DFT results

Q: What does r²SCAN+rVV10 give for Mo3WO12 (P4) (remark: doubtful: the cell and its end members may not have kept one structure)?
A: The energy of mixing from WO3 and MoO3 in the P4/ncc structure is 2.835 meV/atom.

Q: What does PBEsol give for MoW3O12 (P4) (remark: doubtful: the cell and its end members may not have kept one structure)?
A: The energy of mixing from WO3 and MoO3 in the P4/ncc structure is 2.745 meV/atom.